MoBe₁₂ in I4/mmm, r2SCAN structure
functional: LAK
ballistic conductance per area (across the (001) plane): 0.405 ×10¹⁵ S/m²
ballistic conductance per area (across the (100) plane): 0.292 ×10¹⁵ S/m²
ballistic conductance per area (across the (110) plane): 0.306 ×10¹⁵ S/m²
ballistic conductance per area (across the (101) plane): 0.382 ×10¹⁵ S/m²
ballistic conductance per area (across the (111) plane): 0.368 ×10¹⁵ S/m²

Si dangling bond (backed by two O and one Si) with B in place of the Si near the interface of SiO2 on Si0.75Ge0.25(110) strained to Si, 1.4 Å into the amorphous SiO2 from interface 1
functional: r²SCAN
remark: one site in one model; not checked against measurements
passivation reaction energy (negative if exothermic) exchanging atoms with α-rhombohedral B and Si (Fermi level at mid-gap of Si0.75Ge0.25): -0.91 eV

amorphous HfO₂ surface bearing 6.7 OH groups per nm², MoF6 adsorbed, 1.19 nm² cell, gas at 10 Pa
functional: transition-state theory on ωB97M-V//r²SCAN+rVV10
remark: not checked against measurements; includes a rearrangement of the surface; one patch of a glass that a learned potential made
log10 of the equilibrium fractional coverage by the intact molecule, ignoring reactions (250 °C): 0.0

the gas-phase dissociative electron attachment e⁻ + BOCl2 → BOCl + Cl⁻
functional: ωB97M-V//ωB97X-D3(BJ)
remark: not checked against measurements
thermochemical threshold energy at 0 K: -2.48 eV

gas-phase dissociative electron attachment e⁻ + SiH3(OiPr) → SiH3⁻ + OiPr
functional: CCSD(T)//ωB97X-D3(BJ)
remark: not checked against measurements
thermochemical threshold energy at 0 K: 3.43 eV

reaction Ru(CH2CHCHCH2)(PhEt)* + O* → Ru(PhEt)* + CH2CHCHCH2O* on Ru(10-15), PhEt: ethylbenzene
functional: harmonic transition-state theory on optB88-vdW//rev-vdW-DF2
remark: the same calculation in rev-vdW-DF2 missed its lab check on barriers; only an estimate, as no saddle converged
log10 of the forward rate constant in s⁻¹ (200 °C, per site at unit coverages): 1.4
log10 of the forward rate constant in s⁻¹ (300 °C, per site at unit coverages): 3.3
log10 of the forward rate constant in s⁻¹ (400 °C, per site at unit coverages): 4.7
log10 of the backward rate constant in s⁻¹ (300 °C, per site at unit coverages): -1.3

wurtzite AlN alloyed with Sr and Sn at 12.5% and 12.5% of the cation sites, respectively, stress-free, one quasi-random Al36Sr6Sn6N48 cell, single domain
functional: LDA
remark: the same calculation in r2SCAN+rVV10 missed its lab check
piezoelectric constant d33: 6.6 pm/V
piezoelectric constant d31: -3.0 pm/V
piezoelectric constant d15: -5.2 pm/V
piezoelectric constant d33,f of a clamped film (along c): 4.37 pm/V

amorphous In-Ga-Zn oxide (In:Ga:Zn = 5:1:6), O atom (bonded to 3 In and 1 Ga; 3.44 Å from the defect) at an O vacancy (charge 0; the missing O was bonded to 1 In, 1 Ga and 2 Zn; nearest metals Ga at 1.7 Å, In at 1.8 Å, Zn at 1.9 Å, Zn at 2.8 Å and Zn at 2.9 Å)
functional: LAK on r²SCAN geometries
remark: such values missed their lab check; a learned potential made the glass; the sign means little, as η is near 1
quadrupole coupling C_Q of ¹⁷O: -1.44 MHz

H/Si(110) surface, H-covered everywhere but the reaction site, reaction SiH2Cl2(g) → SiHCl2* + H* (dissociative adsorption) at two bonded surface atoms (bare Si and bare Si), 1.25 nm² cell
functional: transition-state theory on HSE06-D3(BJ)//r²SCAN+rVV10 with a CCSD(T) cluster correction
remark: r2SCAN+rVV10 missed its lab check on barriers
log10 of the rate of crossing the barrier in s⁻¹ (from the gas at 1 Torr, per free site, 400 °C): 0.3
log10 of the rate of crossing the barrier in s⁻¹ (from the gas at 1 Torr, per free site, 600 °C): 0.5
log10 of the rate of crossing the barrier in s⁻¹ (from the gas at 1 Torr, per free site, 800 °C): 0.7
log10 of the rate of crossing the barrier in s⁻¹ (from the gas at 1 Torr, per free site, 1000 °C): 0.8
log10 of the rate constant of crossing the barrier in s⁻¹ (from the adsorbed state, 400 °C): 8.6
log10 of the rate constant of crossing the barrier in s⁻¹ (from the adsorbed state, 600 °C): 9.3

AlN, Si substituting for Al paired with C substituting for N (Si_Al–C_N), in its lowest form at each charge
functional: HSE06
remark: the pair may not be bound; not checked against measurements
relaxation volume (charge +2, Fermi level at the valence band top): 2.2 Å³
relaxation volume (charge +2, Fermi level at the conduction band bottom): 16.2 Å³
slope of the formation energy with tensile biaxial strain in the (001) plane (charge +2, Fermi level at the valence band top): 124 meV/%
slope of the formation energy with tensile strain under uniaxial stress along [100] (charge +2, Fermi level at the valence band top, minimum over orientations): 21 meV/%
slope of the formation energy with tensile strain under uniaxial stress along [100] (charge +2, Fermi level at the valence band top, maximum over orientations): 90 meV/%

amorphous SiO₂ surface bearing 4.1 OH groups per nm², reaction O-H* + RuCp2 → O-Ru(C5H5)* + CpH (RuCp2 = bis(cyclopentadienyl)ruthenium) at a full inhibitor layer of trimethoxy(propyl)silane (bound by Si(nPr)(OMe)3 + H* → SiC5H13O2* + CH4O; 2.8 per nm²), less one molecule per cell,, 1.45 nm² cell, gas at 10 Pa
functional: transition-state theory on HSE06-D3(BJ)//r²SCAN+rVV10
remark: not checked against measurements; one patch of a glass that a learned potential made; the slab has a lower form; with estimated vibrations
Arrhenius activation energy of the reaction from the adsorbed state (250 °C): 2.74 eV
log10 of the rate constant of the reaction from the adsorbed state in s⁻¹ (250 °C): -14.8
log10 of the reverse rate constant in s⁻¹ (250 °C): 5.3
Arrhenius activation energy of desorption of the gaseous product (250 °C): 0.69 eV
log10 of the rate constant of desorption of the gaseous product in s⁻¹ (250 °C): 11.3
log10 of the reaction probability per collision (250 °C): -25.0

Cu(111) (clean surface), tricarbonyl(trimethylenemethane)ruthenium adsorbed on a full inhibitor layer of butanethiol (bound by BuSH → C4H9S* + ½ H2; 6.1 per nm²), 1.48 nm² cell
functional: rev-vdW-DF2//r²SCAN+rVV10
remark: not checked against measurements
molecular adsorption energy (negative if bound): -0.27 eV

zinc-blende InAs in F-43m, P on As's site, neutral
functional: HSE06
distance from P to In (the 4 nearest In): 2.59 Å
stretching force constant between P and In (the 4 nearest In): 5.2 eV/Å²

adlayer of acac on Si-terminated IrSi(011) (axes b < a < c), 1.57 nm² cell, acac: acetylacetonate
functional: r²SCAN+rVV10//rev-vdW-DF2
remark: not checked against measurements
mean formation energy per adsorbate (0.6 per nm², against CH4(g), H2O(g) and H2(g)): 3.75 eV
mean formation energy per adsorbate (1.3 per nm², against CH4(g), H2O(g) and H2(g)): 3.75 eV
mean formation energy per adsorbate (1.9 per nm², against CH4(g), H2O(g) and H2(g)): 3.85 eV
mean formation energy per adsorbate (2.5 per nm², against CH4(g), H2O(g) and H2(g)): 3.98 eV
mean formation energy per adsorbate (3.2 per nm², against CH4(g), H2O(g) and H2(g)): 4.41 eV
mean formation energy per adsorbate (5.1 per nm², against CH4(g), H2O(g) and H2(g)): 5.27 eV

wurtzite Al0.75Sc0.25N with La on 16.7% of the cation sites, (0001) film at -1% biaxial strain, one quasi-random Al28Sc12La8N48 cell, single domain
functional: r²SCAN+rVV10
remark: not checked against measurements
elastic constant C11: 221 GPa
elastic constant C12: 134 GPa
elastic constant C13: 117 GPa
elastic constant C33: 232 GPa
elastic constant C44: 59 GPa

amorphous mixed oxide of indium, gallium and zinc in the atomic proportions 1:2:1, O atom (bonded to 2 In, 1 Ga and 1 Zn at 1.87 to 2.48 Å), defect-free, quenched sample 4
functional: r²SCAN with semicore states
remark: such values missed their lab check; a learned potential made the glass; the sign means little, as η is near 1
quadrupole coupling C_Q of ¹⁷O: 2.75 MHz

AlF₃ adsorbate on Mo(110)
functional: r²SCAN+rVV10//rev-vdW-DF2
remark: the same calculation in rev-vdW-DF2 missed its lab check
adsorption energy (negative if bound): -2.28 eV
formation energy (against Al(s), HF(g) and H2(g)): -6.07 eV

non-crystalline InGaZnO₄, In atom (with a share of the trapped electrons; neighbours O at 2.19, 2.21, 2.27 and 2.40 Å; nearest metal Zn at 3.09 Å; 2.66 Å from the defect) at interstitial H (charge -1; as a hydroxyl; nearest metals Ga at 2.3 Å, Ga at 2.4 Å, Zn at 2.4 Å, In at 2.6 Å and Zn at 2.7 Å)
functional: r²SCAN
remark: such values missed their lab check, which had only other elements; a learned potential made the glass; it may ionize in a larger cell; metals trap two of the electrons, and in HSE06 such forms are almost never as stable as charge +1; includes a lasting rearrangement of the glass
quadrupole coupling C_Q of ¹¹⁵In: 129 MHz
field-gradient asymmetry η: 0.42

Mo native oxide, modeled as a-MoO₃ with 4.1 OH/nm², reaction O-H* + HfCl4 → O-HfCl3* + HCl at a full inhibitor layer of aniline (bound by aniline + OH* → C6H6N* + H2O; 2.7 per nm²), less one molecule per cell,, 1.46 nm² cell
functional: r²SCAN+rVV10
remark: not checked against measurements; from a constrained structure, not a true saddle; one patch of a glass that a learned potential made
transition-state energy (relative to the separated reactants): -0.82 eV
activation barrier (from the adsorbed state): 0.55 eV
shift of the transition-state energy by the inhibitor (inhibited less uninhibited surface, each at its best site): -0.14 eV

W(110) (clean surface), reaction HfCl4 → HfCl4* (between the inhibitors) at a full inhibitor layer of (dimethylamino)trimethylsilane (bound by SiMe3(NMe2) → SiC5H14N* + ½ H2; 2.0 per nm²), 1.48 nm² cell
functional: r²SCAN+rVV10
remark: not checked against measurements; the inhibitors move aside, over an unknown barrier
reaction energy (from the separated reactants to the adsorbed products): -1.85 eV

dissociative ionization channel e⁻ + Co(OAc) → OAc⁺ + Co + 2e⁻ (gas phase, rearranged cation)
functional: ωB97M-V//ωB97X-D3(BJ)
remark: not checked against measurements
thermochemical threshold energy at 0 K: 11.71 eV

carbon-depositing step CH₃C* → CH₃* + C* on aluminum-terminated Al₃Ta(110)
functional: optB88-vdW//rev-vdW-DF2
remark: not checked against measurements
reaction energy (each species adsorbed separately): 0.80 eV

non-crystalline SiOCN with 11 atom % H (represented by Si₄₀O₄₀N₁₈C₁₀H₁₄), reaction Si-O + H2O → Si-OH + H-O of one molecule with one Si-O bond, at one 1.66 Å bond picked as typical, with the attacked Si bonded to 2 O, 1 N and 1 C, and the leaving O to 2 Si at an angle of 120° to the bond
functional: r²SCAN+rVV10
remark: the glass is a bond-switching model
zero-point correction to the energy of the molecule beside the bond before it reacts (relative to the free gas and the empty glass): 0.08 eV

amorphous mixed oxide of indium, gallium and zinc in the atomic proportions 1:1:2, Ga atom (bonded to 4 O; 3.99 Å from the defect) at an O vacancy (charge +2; the missing O was bonded to 1 In, 1 Ga and 2 Zn; nearest metals Zn at 2.4 Å, In at 2.4 Å, Zn at 2.6 Å, Ga at 2.8 Å and Ga at 3.6 Å)
functional: r²SCAN
remark: not checked against measurements; a learned potential made the glass; includes a lasting rearrangement of the glass; without the cell's charged background, about 0.2 eV higher per unit of positive charge; with the core hole its sign may differ
initial-state Ga 1s binding-energy shift (relative to its element's mean in the defect-free film): 0.04 eV
initial-state Ga 1s binding-energy shift (relative to the same atom without the defect): 0.12 eV

wurtzite AlN alloyed with Mg and Ti at 16.7% and 16.7% of the cation sites, respectively, (0001) film at -1% biaxial strain, one quasi-random Al32Mg8Ti8N48 cell
functional: r²SCAN
remark: the same calculation in r2SCAN+rVV10 missed its lab check
optical permittivity perpendicular to c: 4.92
optical permittivity along c: 5.21

gas-phase fragmentation reaction [MnH(CO)]⁺ → [CO]⁺ + MnH
functional: ωB97M-V//ωB97X-D3(BJ)
remark: not checked against measurements; unsure, as CCSD(T) disagrees; a ground state's spin is unsure
dissociation energy at 0 K: 8.19 eV

corundum (Al₂O₃), C substituting for Al (C_Al), neutral, 1 unpaired electron, C relaxed off the site, 1e20 defects/cm³, averaged over directions
functional: PBEsol (partly with r²SCAN force constants) + T-matrix and Boltzmann transport
remark: the same calculation in r2SCAN missed its lab check; leaves out scattering by the defect's spin or reorientation
lattice thermal conductivity at 300 K (free paths limited by boundaries to 20 nm): 10.7 W/(m K)
lattice thermal conductivity at 300 K (free paths limited by boundaries to 100 nm): 17.4 W/(m K)
lattice thermal conductivity at 300 K (free paths limited by boundaries to 1000 nm): 25.7 W/(m K)

bixbyite In₂O₃, Ni substituting for In (Ni_In), S6-symmetric In site, charge +1
functional: HSE06
distance from Ni to O (the 6 nearest O): 1.93 Å
stretching force constant between Ni and O (the 6 nearest O): 4.3 eV/Å²

wurtzite AlN alloyed with Ga and Y at 8.33% and 8.33% of the cation sites, respectively, stress-free, one quasi-random Al40Ga4Y4N48 cell, single domain
functional: r²SCAN+rVV10
remark: not checked against measurements
piezoelectric constant e33: 1.56 C/m²
piezoelectric constant e31: -0.60 C/m²
piezoelectric constant e15: -0.38 C/m²
piezoelectric constant e31,f of a clamped film: -1.14 C/m²

clean TiN(100), reaction BuCCH → C6H10* (in which its C bonds to the surface's N; BuCCH = 1-hexyne), 1.16 nm² cell
functional: optB88-vdW//r²SCAN+rVV10
remark: r2SCAN+rVV10 missed its lab check on barriers
activation barrier (from the adsorbed state): 0.82 eV
transition-state energy (relative to the separated reactants): -0.18 eV

TaN in P6̄m2, WC-type structure, under a constant hydrostatic pressure of 8 GPa, in tension along [0001], other stresses relaxed, stress and strain counted from the hydrostatic state
functional: r²SCAN
true tensile stress (at 1% tensile strain): 8.34 GPa
true tensile stress (at 2.5% tensile strain): 20.2 GPa
true tensile stress (at 5% tensile strain): 38.3 GPa
true tensile stress (at 7.5% tensile strain): 54.5 GPa
true tensile stress (at 10% tensile strain): 69.1 GPa
true tensile stress (at 12.5% tensile strain): 82.1 GPa

AlH2(N(CH3)2) adsorbed on Al-terminated θ-CuAl2(001)
functional: optB88-vdW//rev-vdW-DF2
remark: the same calculation in rev-vdW-DF2 missed its lab check; some starts fell apart, so it may be short-lived
adsorption energy (negative if bound): -2.31 eV
formation energy (against Al(s), CH4(g), NH3(g) and H2(g)): -0.15 eV